{"formula": "ordered AlAs0.75Sb0.25", "sg": "Cm", "case": "(010) surface plane, d_slab = 6.2 Å", "xc": "GGA-PBEsol", "E_vac − E_CBM [eV]": 5.13}
{"formula": "NbVO5 (niobium vanadium oxide)", "sg": "Pmn2_1", "case": "(100) surface plane, d_slab = 5.6 Å", "xc": "GGA-PBE", "E_vac − E_CBM [eV]": 5.08}
{"formula": "ordered Ge0.5Si0.5O2", "sg": "I4_1md", "case": "(110) surface plane, d_slab = 8.6 Å", "xc": "DFT-LDA", "E_vac − E_CBM [eV]": 5.79}
{"formula": "InScO3 (indium scandium oxide)", "sg": "R3c", "case": "(11-20) surface plane, d_slab = 8.2 Å", "xc": "GGA-PBE", "E_vac − E_CBM [eV]": 4.57}
{"formula": "AlGaNAs", "sg": "P3m1", "case": "(11-20) surface plane, d_slab = 3.6 Å", "xc": "DFT-LDA", "E_vac − E_CBM [eV]": 3.50}
{"formula": "lithium iodide (LiI)", "case": "(110) slab, ~10 Å thick, outermost Li replaced by Cu", "xc": "DFT-LDA", "E_vac − E_CBM [eV]": 4.51}
{"formula": "PbGeO4", "sg": "Cmmm", "case": "(010) surface plane, d_slab = 10.3 Å", "xc": "GGA-PBE", "E_vac − E_CBM [eV]": 7.04}
{"formula": "In2GaAlN4 (indium gallium aluminum nitride)", "sg": "P3m1", "case": "(11-20) surface plane, d_slab = 8.4 Å", "xc": "HSE06@PBE", "E_vac − E_CBM [eV]": 4.35}